DFT results

Formula & Symmetry & System & Theory & Calculated minimum direct energy gap [eV] \\
\hline
ordered Ge$_{0.125}$Si$_{0.875}$ & I$\bar{4}$2m, No. 121 & - & GFN1-xTB (tight binding) & 0.488 \\
ordered Mg$_{0.5}$Zn$_{0.5}$Se & P3m1, No. 156 & uniaxial strain ε = -2% along [0001] & HLE17 & 2.564 \\